First-principles data

According to PBEsol ΔSCF on r²SCAN+rVV10 geometries, a surface Ir atom (bonded to 9 Ir, and to O of the adsorbate; 0.1 Å above the adsorbate-free surface's top heavy atom) beside intact adsorbed SiMe3(OH) on bare Ir(111) (coverage 0.98 per nm²) (remark: its lab check passed, but had no case like this) has an Ir 4f7/2 binding energy (referenced to the Fermi level, calibrated to one measured line) of 60.65 eV and an Ir 4f7/2 binding energy shift relative to the substrate peak of -0.16 eV.